(0001) face of bare cobalt, ordered monolayer of the alcohol C18H38O (R-OH → RO* + ½ H2, R = octadecyl), packing density 3.81 molecules/nm², 1 per supercell
functional: rev-vdW-DF2
remark: this kind of calculation missed its lab check
coating thickness t (highest atom of the surface before coating to highest atom of the monolayer, H ignored): 17.3 Å